When a Ga atom (neighbours O at 1.84, 1.87 and 1.89 Å; H at 1.60 Å; nearest metal Zn at 2.72 Å; 1.6 Å from the defect) at interstitial H (charge -1; as H on metal; nearest metals Ga at 1.6 Å, Zn at 1.8 Å, Zn at 2.9 Å, Ga at 3.1 Å and Zn at 3.5 Å) in InGaZnO₄ with an amorphous structure is calculated with HSE06 ΔSCF on r²SCAN geometries (remark: not checked against measurements; a learned potential made the glass; usually not the lowest form at this charge; includes a lasting rearrangement of the glass; without the cell's charged background, about 0.2 eV higher per unit of positive charge), the core-level Ga 2p binding-energy shift (relative to its element's mean in the defect-free film) is 0.11 eV.